Calculated properties

1. WMoS3Te, sheet: HSE06@PBE (remark: doubtful) electron affinity 3.95 eV
2. NiCu<sub>2</sub>Al (P3m1), (11-20) surface plane, 6.7 Å film: GGA-PBE mean distance to the nearest neighbour 2.436 Å, distance between the film's outermost nuclei 5.782 Å, shortest distance between two atoms 2.348 Å
3. Cd4SeS3 (P-43m): MACE-MPA-0 (machine-learned potential) highest zone-centre vibration of the computed cell 250.9 cm⁻¹, energy of mixing from CdSe and CdS in the F-43m structure 3.616 meV/atom
4. hydrophilite (CaCl<sub>2</sub>), (010) surface plane, 6.5 Å film: HSE06@PBE ionization energy 8.76 eV